Calculated properties

Calculations on a sheet of WSeTe with HSE06 hybrid DFT yield a computed smallest valence-to-conduction band gap at the same k-point of 1.849 eV. With B3LYP, we obtain for NaBiO3 (R3c) a computed smallest valence-to-conduction band gap at the same k-point of 1.980 eV. Calculations on cubic LaAlO3 (Pm-3m) (+0.75% biaxial strain in the (001) plane) with HSE06 hybrid DFT yield a computed smallest valence-to-conduction band gap at the same k-point of 4.934 eV. As measured, unstrained LaAlO3 (perovskite, R-3c) has a band gap of 5.6 eV. Calculations on zirconium disulfide (ZrS2) (P-3m1, #164) with DFT-LDA yield a computed smallest valence-to-conduction band gap at the same k-point of 1.240 eV. With DFT (PBEsol), we obtain for ordered Hg0.5Zn0.5S (P3m1, #156) a computed smallest valence-to-conduction band gap at the same k-point of 0.386 eV. Calculations on InSc2YN4 (Pmm2, #25) (-1% biaxial strain in the (001) plane) with HSE06 hybrid DFT yield a computed smallest valence-to-conduction band gap at the same k-point of 1.758 eV. With GLLB-SC, we obtain for InGa2N3 (Cm) (+2% biaxial strain in the (100) plane) a computed smallest valence-to-conduction band gap at the same k-point of 1.000 eV. Calculations on Ge2Sc2Te5 (P-3m1, #164) (+3% uniaxial strain along [1-100]) with DFT-LDA yield a computed smallest valence-to-conduction band gap at the same k-point of 0.655 eV. With HSE06 hybrid DFT, we obtain for PbAs2S2Te2 (R-3m, #166) a computed smallest valence-to-conduction band gap at the same k-point of 0.772 eV. With HSE06@PBE, we obtain for matlockite-type SrFCl (P4/nmm) a computed smallest valence-to-conduction band gap at the same k-point of 7.335 eV. With rSCAN, we obtain for AlGaInP3 (Imm2, #44) (+2% biaxial strain in the (001) plane) a computed smallest valence-to-conduction band gap at the same k-point of 1.638 eV. With r2SCAN0, we obtain for Sn3HfS3Se5 (Pm, #6) (-2.25% biaxial strain in the (001) plane, other dimensions held) (remark: doubtful: the step to a band edge, which was taken from another method's bands, may not hold here) a computed smallest valence-to-conduction band gap at the same k-point of 1.620 eV. Calculations on AlGaInN3 (P3m1, #156) with HSE06@PBE yield a computed smallest valence-to-conduction band gap at the same k-point of 1.609 eV. Calculations on TiSnBa2O6 (P4mm, #99) with GW (G0W0@PBE) yield a computed smallest valence-to-conduction band gap at the same k-point of 4.655 eV. With HSE06@PBE, we obtain for ZrHf2S6 (P-3m1, #164) (+4.5% shear strain between [11-20] and [1-100]) a computed smallest valence-to-conduction band gap at the same k-point of 2.383 eV. Calculations on zinc-blende scandium nitride (F-43m, #216) (at 4.5 GPa) with PBE0 yield a computed smallest valence-to-conduction band gap at the same k-point of 4.383 eV. In experiments on ScN (rock-salt, Fm-3m) at ambient pressure, the smallest direct gap is 2.1 eV.